[DFT-PBEsol] diamond-cubic Ge in Fd-3m, (001) slab, 9.9 Å film, hydrogen-capped: γ (relative to bulk and molecular H2) = 0.601 J m⁻²
[DFT-PBE] zincblende SiGe, (110) slab, 7.9 Å film, hydrogen-capped (remark: doubtful: it includes the strain energy of another functional's geometry): γ (relative to bulk and molecular H2) = 0.239 J m⁻²
[DFT-r2SCAN] wurtzite SiC, (10-10) slab, 8.0 Å film, hydrogen-capped: γ (relative to bulk and molecular H2) = 0.011 J m⁻²
[PET-OMat-S (machine-learned potential)] hexagonal diamond Si in P63/mmc, (10-10) surface, 16.7 Å film, hydrogen-capped: γ (relative to bulk and molecular H2) = 0.083 J m⁻²
[DFT-PBEsol] Ge1 Sn1 in P63mc, (11-20) slab, 4.3 Å film, hydrogen-capped: γ (relative to bulk and molecular H2) = 0.392 J m⁻²